DFT results

We ran transition-state theory on rev-vdW-DF2//r²SCAN+rVV10 on the reaction O-[C3H9Si]* + MoCp2H2 → O-MoH(C5H5)2* + [C3H9Si]H (MoCp2H2 = bis(cyclopentadienyl)dihydridomolybdenum) at a full inhibitor layer of (dimethylamino)trimethylsilane (bound by SiMe3(NMe2) + H* → SiC3H9* + C2H7N; 2.8 per nm²), less one molecule per cell, on amorphous SiO2 film surface with an areal OH density of 4.1/nm² (surface cell area 1.45 nm², p = 10 Pa) (remark: not checked against measurements; from a constrained structure, not a true saddle; one patch of a glass that a learned potential made; the slab has a lower form; with estimated vibrations) and found that its log10 of the rate constant of the reaction from the adsorbed state in s⁻¹ (250 °C) is -18.1. When the reaction Ru(chd)(CO)2* + H2 → RuH(CO)2(chd·H)* (and then RuC8H10O2 leaves to the gas) on amorphous Si3N4 with 4.3 NH2 and 4.3 NH per nm², carrying the product of Ru(chd)(CO)3 → Ru(chd)(CO)2* + CO (surface cell area 1.16 nm², p = 10 Pa) is calculated with transition-state theory on rev-vdW-DF2//r²SCAN+rVV10 (remark: not checked against measurements; its edge-sharing tetrahedra may be unusually reactive; one patch of a glass that a learned potential made; the slab has a lower form), the log10 of the rate constant of the reaction from the adsorbed state in s⁻¹ (250 °C) is 3.7.